First-principles data

| compound | symmetry | system | functional | remark | E_f [eV] |
|---|---|---|---|---|---|
| Nb6WRh | Pm-3 | neutral rhodium-on-niobium antisite defect (Rh_Nb), relative to the pure elements, supercell of 32 atoms | PET-OMAD-S (machine-learned potential) | - | -0.22 |
| Ca4Au3Sb | I4/mmm | neutral antimony-site vacancy (V_Sb), relative to the pure elements, supercell of 32 atoms | GGA-PBEsol | doubtful | 1.92 |
| RuRh2Ga3 | P-3m1 | neutral Ga vacancy (next to 7 Rh and 1 Ru), 36-atom cell, from the pure elements | r2SCAN+D3(BJ) | doubtful: it includes the strain energy of another functional's geometry | 2.49 |
| Ag2CuAl2 | R-3m | neutral aluminum-site vacancy (V_Al), relative to the pure elements, supercell of 35 atoms | GGA-PBEsol | - | 1.14 |
| ThOsSi3 | I4mm | neutral thorium-on-osmium antisite defect (Th_Os), relative to the pure elements, supercell of 25 atoms | r²SCAN | - | 6.13 |
| La3Au2Ag3 | P-62m | neutral gold-on-silver antisite defect (Au_Ag), relative to the pure elements, supercell of 24 atoms | AM05 | doubtful: it includes the strain energy of another functional's geometry | -0.73 |
| Sr2CaSbBr3 | P4/mmm | neutral calcium-on-strontium antisite defect (Ca_Sr), relative to the pure elements, supercell of 28 atoms | GGA-PBEsol | - | 0.17 |
| FrY2F7 | Cmmm | neutral fluorine-site vacancy (V_F) (site 2 of 3), relative to the pure elements, supercell of 30 atoms | GGA-PBEsol | - | 6.60 |
| Mg3La3AuIn2 | P31m | neutral magnesium-on-indium antisite defect (Mg_In), relative to the pure elements, supercell of 27 atoms | r²SCAN | - | 1.58 |
| FeIr4ZnGa2 | P4/mmm | neutral zinc-site vacancy (V_Zn), relative to the pure elements, supercell of 32 atoms | GGA-PBEsol | - | 1.69 |
| InSbCl6 | P312 | neutral oxygen in an interstitial position (O_i), relative to the pure elements, supercell of 24 atoms | MS0 | doubtful: it includes the strain energy of another functional's geometry | 0.34 |
| Mg14AlSn | P312 | neutral Mg vacancy (next to 1 Al, 10 Mg and 1 Sn), 48-atom cell, from the pure elements | GGA-PBEsol | - | 0.71 |
| VW4CN4 | P3m1 | neutral tungsten-on-vanadium antisite defect (W_V), relative to the pure elements, supercell of 40 atoms | HSE | doubtful: it includes the strain energy of another functional's geometry | 2.25 |
| ordered HfPtSe2.5Te1.5 | Pm | neutral fluorine in an interstitial position (F_i), relative to the pure elements, supercell of 24 atoms | HSE06+D3(BJ) | doubtful: it includes the strain energy of another functional's geometry | -2.09 |
| Fr4AuBr3 | Cmmm | neutral gold-site vacancy (V_Au), relative to the pure elements, supercell of 32 atoms | r²SCAN | - | 0.68 |
| PdAgCu4Sn2 | Pm | neutral tin-site vacancy (V_Sn) (site 2 of 2), relative to the pure elements, supercell of 32 atoms | r²SCAN | - | 1.67 |
| ordered HfTaS2.5Se1.5 | P3m1 | neutral selenium-site vacancy (V_Se) (site 1 of 3), relative to the pure elements, supercell of 36 atoms | rVV10 | doubtful: the cell's symmetry or starting geometry may have kept it from a lower structure | 3.21 |
| ZnCrPO5 | P-1 | neutral Li interstitial, 32-atom cell, from the pure elements | r²SCAN | doubtful | -1.05 |
| TaNb4VN6 | R3 | neutral niobium-site vacancy (v_Nb) (site 2 of 2), relative to the pure elements, supercell of 48 atoms | r²SCAN | - | 2.50 |
| Li3RhH4 | Cmcm | neutral hydrogen-site vacancy (V_H) (site 2 of 2), relative to the pure elements, supercell of 48 atoms | vdW-DF | doubtful: it includes the strain energy of another functional's geometry | 1.46 |
| Zr4Ti3N7 | P-1 | neutral titanium-on-zirconium antisite defect (Ti_Zr) (site 1 of 2), relative to the pure elements, supercell of 28 atoms | MS2 | doubtful: it includes the strain energy of another functional's geometry | 0.29 |
| ordered In0.8Ga0.2P0.4As0.6 | P1 | neutral phosphorus-site vacancy (V_P) (next to 1 Ga and 3 In), relative to the pure elements, supercell of 30 atoms | GGA-PBEsol | - | 2.50 |
| Cr2TiO4 | Fddd | neutral chromium-site vacancy (V_Cr), relative to the pure elements, supercell of 28 atoms | HSE | - | 3.99 |
| MgYSc2Cu4 | R-3m | neutral yttrium-on-magnesium antisite defect (Y_Mg), relative to the pure elements, supercell of 32 atoms | GGA-PBEsol | - | 0.17 |